Calculated properties

RPBE//rev-vdW-DF2 run on CH3C(CH3)C(CH3)CH3* → CH3C(CH2)C(CH3)CH3* + H* on Ru(10-11) (remark: not checked against measurements) finished: reaction energy (each species adsorbed separately) = -0.50 eV
rev-vdW-DF2 run on the reaction AlI* → Al* + I* on Mo(110) (remark: this method puts whole depositions too far uphill) finished: reaction energy (each species adsorbed separately) = -0.47 eV
rev-vdW-DF2//r2SCAN+rVV10 run on methylated a-SiO2 representing SiOCH, with surface densities of 2.8 nm⁻² for Si-CH3 and 1.4 nm⁻² for OH, reaction O-H* + EtI → O-C2H5* + HI (EtI = iodoethane), 1.45 nm² cell (remark: not checked against measurements; one patch of a glass that a learned potential made; the slab may have a lower form) finished: reaction energy (from the separated reactants to the adsorbed products) = -0.05 eV, reaction energy (from the separated reactants to the separated products) = 0.23 eV, desorption energy of the gaseous product = 0.29 eV